{"formula": "Nb14Li9S28", "sg": "#2", "xc": "a learned potential, on slabs that it relaxed and DFT didn't", "Wulff-averaged surface energy from slabs optimized by a machine learning interatomic potential without DFT relaxation [J m⁻²]": 0.95, "surface area share of the dominant form in the equilibrium morphology (slabs relaxed by ML potential, not DFT) [%]": 45, "Wulff shape flatness (MLIP-relaxed slabs, no DFT relaxation)": 2.467, "Wulff shape elongation (MLIP-relaxed slabs, no DFT relaxation)": 1.04, "sphericity Ψ of the Wulff construction from slabs optimized with a machine-learned interatomic potential and not with DFT": 0.82}
{"formula": "antiperovskite TlTi3C", "case": "(111) facet", "xc": "r²SCAN", "specific surface energy [J m⁻²]": 2.22}
{"formula": "YLa2O3", "sg": "#12", "xc": "r2SCAN+rVV10", "calculated bandgap [eV]": 0.00}
{"formula": "CuAg3La12Ge4S28", "sg": "#143", "case": "(10-11) facet", "xc": "r²SCAN", "remark": "perhaps lowered by a distortion", "specific surface energy [J m⁻²]": 0.71}
{"formula": "Mg5SeS4", "sg": "#166", "xc": "r2SCAN+rVV10", "formation enthalpy [eV atom⁻¹]": -1.65}
{"formula": "Pt4Ni4Fe", "sg": "#139", "case": "(211) facet", "xc": "r²SCAN", "electron work function [eV]": 4.74}
{"formula": "BaMnPF", "sg": "P4/nmm", "xc": "HSE06", "calculated bandgap [eV]": 1.90}
{"formula": "Ni6NbSc", "sg": "#25", "xc": "r²SCAN", "mean atomic volume [Å³/atom]": 12.3}
{"formula": "Hf35As", "sg": "#187", "case": "NSP calculation", "xc": "r²SCAN", "formation enthalpy [eV atom⁻¹]": -0.02}
{"formula": "NiHf4Ge4", "sg": "#12", "case": "(112) facet, NSP calculation", "xc": "PBEsol", "specific surface energy [J m⁻²]": 1.63}
{"formula": "ilmenite-type NiMnO3", "sg": "R-3", "xc": "r²SCAN", "bulk modulus [GPa]": 215}
{"formula": "Co3Ca5Si4O16", "sg": "#2", "xc": "r2SCAN+U", "mean atomic volume [Å³/atom]": 12.6}